DFT results

We ran DFT-PBEsol on the (100) face of NaSn2 (No. 69) (thickness t = 4.7 Å) and found that its mean distance to the nearest neighbour is 3.060 Å, its distance between the film's outermost nuclei is 2.619 Å and its shortest distance between two atoms is 2.882 Å.